Within LAK on r2SCAN geometries, an H atom (neighbours Ga at 1.55 Å (which has 3 O), In at 2.29 Å (5 O); nearest O at 2.60 and 2.63 Å) at interstitial H (charge -1; as H on metal; nearest metals Ga at 1.5 Å, In at 2.3 Å, Ga at 3.2 Å, In at 3.3 Å and Ga at 3.3 Å) in amorphous In-Ga oxide (In:Ga = 1:1) (remark: such values missed their lab check, which had only other elements; a learned potential made the glass; usually not the lowest form at this charge) is found to have a C_Q(²H) of 0.083 MHz and an electric-field-gradient (EFG) asymmetry η of 0.10. Pd in place of one Nb atom 4.6 Å below the Nb(110) surface was studied in BEEF-vdW on rescaled rev-vdW-DF2 geometries (remark: the same calculation in rev-vdW-DF2 missed its lab check on pure metals), where its substitution energy of Pd for Nb relative to bulk Pd and bulk Nb equals -0.74 eV.